crystal	space group	case	theory	calculated band gap [eV]
tetragonal Hg4CdSeTe4	#82	using the Hg4ZnSeTe4 cell parameters	PBE	0.00
orthorhombic TiWCoAl	#47	-	PBE	0.00